ScF3(100) at its fivefold site, reaction Sc(NH2)2* + F* → Sc vacancy + ScF(NH2)2(g) at a top Sc atom (originally bonded to 5 F), 1.62 nm² cell | ωB97M-V//r2SCAN+rVV10 (remark: not checked against measurements; includes a rearrangement of the surface; the vacancy's form may be peculiar to r2SCAN+rVV10) | energy required for desorption of the etch product 5.92 eV
ZnF2 (110), reaction Zn(CH3COO)* + F* → Zn vacancy + ZnF(CH3COO)(g) at a top Zn atom (originally bonded to 5 F), cell area 1.65 nm² | RPBE//r2SCAN+rVV10 (remark: not checked against measurements) | energy required for desorption of the etch product 1.84 eV